Crystal  Space group  System  Theory  Remark  Result
orthorhombic Fe4O11Sr4  #47  -  r²SCAN  the magnetic order is undecided  magnetic moment per atom 0.39 μ_B/atom
rhombohedral Li2MnO6Te  #146  -  r2SCAN+U  -  volume per atom 10.3 Å^3/atom
tetragonal BeGa2S4  #121  -  HSEsol  -  volume per atom 18.8 Å^3/atom
tetragonal GdO4Sb  #88  -  r2SCAN+rVV10  -  magnetic moment per atom 0.00 μ_B/atom
Sc2SeS2  Fddd  -  r2SCAN+rVV10  -  formation energy from the elements -2.13 eV atom⁻¹
orthorhombic AuF7Ir  #74  -  PBE  -  volume per atom 20.6 Å^3/atom
LiBePO4  I-4  -  PBE  -  crystal density 2.57 g/cm³; signed distance to the hull of all other phases (positive above) -20 meV atom⁻¹; atomization energy per atom 5.51 eV atom⁻¹
rhombohedral F3Na3O3W  #146  -  r2SCAN+rVV10  -  shear modulus μ 29 GPa; Young's modulus of elasticity 73 GPa
monoclinic AgN2O4Tl  #12  -  r²SCAN  -  formation energy from the elements -0.29 eV atom⁻¹
cubic BiCs2F6In  #225  -  HSE06  -  computed bandgap 2.89 eV
NdBi2O4Cl  P4/mmm  -  r2SCAN+rVV10  -  crystal density 8.00 g/cm³; signed distance to the hull of all other phases (positive above) -65 meV atom⁻¹
monoclinic Ac2NiO6V  #12  -  r2SCAN+U  -  formation energy from the elements -2.99 eV atom⁻¹
trigonal C5Hf6  #164  -  r²SCAN  -  volume per atom 13.6 Å^3/atom
monoclinic Ca4O5Pb  #11  -  r2SCAN+rVV10  -  computed lowest direct bandgap 1.89 eV
B2 AuMg  #221  -  r²SCAN  -  crystal density 10.50 g/cm³; signed distance to the hull of all other phases (positive above) -52 meV atom⁻¹; atomization energy per atom 3.18 eV atom⁻¹; Fermi-level density of states 0.27 per eV per atom
vacancy-ordered double perovskite Cs2ZrBr6  Fm-3m  -  rev-vdW-DF2  -  crystal density 4.40 g/cm³; signed distance to the hull of all other phases (positive above) -92 meV atom⁻¹
tetragonal FO2RbTi  #123  -  r2SCAN+rVV10  -  shear modulus μ 103 GPa; Young's modulus of elasticity 250 GPa
tetragonal RhRuUZn  #129  -  r²SCAN  -  crystal density 12.72 g/cm³; atomization energy per atom 5.11 eV atom⁻¹; Fermi-level density of states 0.646 per eV per atom
cubic NaPbY  #216  -  HSE06  -  computed bandgap 1.09 eV
cubic AgAu3Sn  #198  -  r²SCAN  -  formation energy from the elements 0.05 eV atom⁻¹
cubic C7Ta6Zr2  #225  -  r²SCAN  -  formation energy from the elements -0.76 eV atom⁻¹
KInAt4  I-42m  temperature: 300  self-consistent phonons (a learned potential corrected by r2SCAN, on DFT's structure as the potential relaxed it when warm)  -  static ω_min in the supercell (SCPH, r2SCAN-corrected ML potential, T = 300 K) -5 1/cm; lowest cell-doubling ω_static (SCPH, 300 K, r2SCAN-corrected MLP) -5 1/cm; static frequency of the lowest Γ-point optical phonon at room temperature from SCPH with an r2SCAN-corrected potential 14 1/cm; SCPH static frequency of the lowest Γ-point optical mode (if polar) at room temperature with an r2SCAN-corrected MLIP 14 1/cm; lattice anharmonicity σ for thermal plus zero-point displacements at room temperature by SCPH with an r2SCAN-corrected machine-learning force field 0.40; SCPH lattice vibrational free energy at room temperature (r2SCAN-corrected machine-learned force field) -116.9 meV atom⁻¹
monoclinic AgBiSe4Sn2  #12  -  HSEsol  -  computed bandgap 0.24 eV
orthorhombic Hf3Sb3SnZr2  #63  -  r²SCAN  -  crystal density 10.20 g/cm³; atomization energy per atom 5.20 eV atom⁻¹; Fermi-level density of states 0.61 per eV per atom
monoclinic rubidium ozonide (RbO3)  #4  -  r²SCAN  -  crystal density 3.15 g/cm³; signed distance to the hull of all other phases (positive above) 48 meV atom⁻¹; atomization energy per atom 2.98 eV atom⁻¹
BaErAgSe3  Cmcm  -  HSE06  4f levels left out  computed lowest direct bandgap 2.35 eV
cubic Al4Mo  #229  -  r²SCAN  -  magnetic moment per atom 0.00 μ_B/atom
dolomite-type B2MgO6Sn  -  -  HSE06  -  formation energy from the elements -2.38 eV atom⁻¹
rhombohedral Be2F5Rb  #146  -  r²SCAN  -  formation energy from the elements -3.41 eV atom⁻¹
tetragonal FO3ScSr2  #129  -  r2SCAN+rVV10  -  volume per atom 14.9 Å^3/atom
orthorhombic C4FeY2  #72  -  r²SCAN  the magnetic order is undecided  largest site-resolved magnetic moment 0.52 Bohr magnetons; magnetization 0.00 T; modulus of the electron spin polarization P(E_F) 0.0 %; lowest energy among non-FM spin configurations, referenced to FM -1 meV per magnetic atom
orthorhombic BBe3F3O3  #36  -  r²SCAN  -  formation energy from the elements -3.13 eV atom⁻¹